Simulation summary

1. amorphous InGaZnO<sub>4</sub> cooled from the melt at 3 K/ps, O atom (bonded to 2 Ga and 1 Zn; 2.78 Å from the defect) at an O vacancy holding one H (charge +1; as H on metal; the missing O was bonded to 2 Ga and 2 Zn; nearest metals Zn at 1.6 Å, Zn at 2.2 Å, Ga at 2.3 Å, Ga at 2.6 Å and Ga at 3.5 Å): LAK on r2SCAN geometries (remark: such values missed their lab check; a learned potential made the glass) quadrupole coupling C_Q of ¹⁷O 4.51 MHz